First-principles data

When SrCa3Ge4 (space group Cm) is calculated with r2SCAN, the DOS within ~0.4 eV of EF is 0.365 states/eV per atom, the max. Γ phonon freq. (computed cell) is 213.3 cm^-1 and the E_mix (ref. SrGe and CaGe, both Cmcm) is 12.02 meV atom⁻¹.
We ran r2SCAN on Sn2GeSi5 (space group P-42m, tetragonal) and found that its hole conductivity effective mass (directional harmonic mean) is 0.155 m_e.